First-principles data

Compound	Space group	Case	Theory	Remark	Result
Au3Ti on amorphous Al2O3	-	-	r²SCAN with HSE06 band edges	a learned potential made the glass; doubtful	E$_F$ − E$_v$ at the interface 4.01 eV
film of TaN(10$\bar{1}$0) (P$\bar{6}$m2) on monoclinic ZrO$_2$(11$\bar{1}$), fit 2	-	-	r²SCAN+rVV10 with HSE06 band edges	this method failed a lab check: a barrier's change between two metals on one substrate	E$_c$ − E$_F$ at the interface 2.42 eV; E$_F$ − E$_v$ at the interface 2.79 eV
In2Se3-oct/PdS$_2$ heterobilayer	-	-	r²SCAN+rVV10 with HSE06 band edges	this method failed a lab check: barrier for holes	ΔE$_v$ (PdS$_2$ relative to In$_2$Se$_3$-oct) 0.618 eV
ZrSe$_2$/MoSSe heterobilayer	-	-	r²SCAN+rVV10 with HSE06 band edges	-	ΔE$_c$ (ZrSe$_2$ relative to MoSSe) -1.22 eV
hexagonal Li$_3$P(10$\bar{1}$0)/hexagonal Na$_3$P(0001) heterointerface, fit 2	-	-	r²SCAN+rVV10 with HSE06 band edges	-	ΔE$_v$ (Li$_3$P relative to Na$_3$P) -0.229 eV; ΔE$_c$ (Li$_3$P relative to Na$_3$P) -0.101 eV
tetragonal LaErIr$_2$	#123	(1 1 0)-oriented surface	PBEsol	-	surface energy γ 1.19 J/m²
WC-type vanadium nitride	#187	-	r2SCAN	-	total magnetic moment per atom 0.00 Bohr magnetons per atom
I41/a CaWO4(001) on Fd-3m C(100)	-	-	r²SCAN+rVV10 with HSE06 band edges	-	ΔE$_v$ (CaWO$_4$ relative to C) -3.57 eV; ΔE$_c$ (CaWO$_4$ relative to C) -3.29 eV
WSi2 on AlSb(110)	-	-	r²SCAN with HSE06 band edges	this method failed a lab check: a barrier's change between two contacts on one III–V crystal; this method failed a lab check: a barrier's change between two nitrides or other such compounds on Si or Ge	E$_c$ − E$_F$ at the interface 0.812 eV; E$_F$ − E$_v$ at the interface 0.759 eV
film of hexagonal Ti$_2$GaC(0001) on rhombohedral InF$_3$(0001)	-	-	r²SCAN+rVV10 with HSE06 band edges	this method failed a lab check: a barrier's change between two metals on one substrate	E$_c$ − E$_F$ at the interface 1.03 eV; E$_F$ − E$_v$ at the interface 5.40 eV
stack with a mixed oxide of boron (75%) and actinium (25%) between amorphous SiO$_2$ and amorphous HfO$_2$	-	-	r2SCAN	a learned potential made the glass	V$_t$ shift -0.301 V; added thickness 2.44 Å; E$_{form}$ per cation w.r.t. crystalline oxide -0.208 eV
P-3m1 MgBr2(0001) on P-3m1 CaZn2P2(0001)	-	-	r²SCAN+rVV10	-	work of separation 0.286 J/m²; minimum atom–atom distance between film and substrate 3.04 Å; dipole potential step across the interface -0.905 eV